DFT results

* MgSiO3 in non-crystalline form, one Ne atom, most favorable site in one cell, center to nearest glass atom 2.7 Å before insertion, shortest contact after insertion 2.83 Å for Ne–O, no thermal motion: r2SCAN+rVV10 (remark: a learned potential made the glass; bonds of the glass change; counted from a lower form of the glass) ω_harm of the guest (highest mode, fixed host) 100 cm-1, 2nd highest harmonic eigenfrequency of the guest with the glass immobilised 80 cm-1, 3rd highest harmonic eigenfrequency of the guest with the glass immobilised 40 cm-1
* amorphous Y2Si2O7, one Ar atom, at one cell's bottleneck, in a ring of 3 Y, 2 Si and 5 O atoms, centred 1.37 Å from the nearest atom of the undisturbed glass, closest contact Ar to O 2.49 Å, at the transition state: r2SCAN+rVV10 (remark: a learned potential made the glass; bonds of the glass change) ω_harm of the guest (highest mode, fixed host) 310 cm-1, 2nd highest harmonic eigenfrequency of the guest with the glass immobilised 230 cm-1